TiSn3SSe7 [P3m1], -0.75% biaxial strain parallel to (0001)
functional: rVV10
volume: 25.4 Å³/atom

Zn5In2S8 [I-4m2], under uniaxial strain of +1.6% in the [110] direction
functional: DFT-PBEsol
volume: 21.2 Å³/atom